Calculated properties

At the r2SCAN+U shifted to the HSE06 gap level, ZnMnCr2F8 (No. 12) shows an onset of direct absorption at 1 per μm of 3.57 eV, a theoretical onset above band gap of 0.32 eV, an onset of direct absorption at 10 per μm of 8.02 eV, a direct absorption at 589 nm of 0.00 per μm and an efficiency of an ideal solar cell 0.5 μm thick by direct absorption of 1.0 %. At the r2SCAN shifted to the HSE06 gap + spin-orbit coupling level, K2Pb3Cl8 (C2/m) shows an onset of direct absorption at 1 per μm of 4.09 eV, a theoretical onset above band gap of 0.21 eV, an onset of direct absorption at 10 per μm of 4.35 eV, a direct absorption at 589 nm of 0.00 per μm and an efficiency of an ideal solar cell 0.5 μm thick by direct absorption of 0.0 %.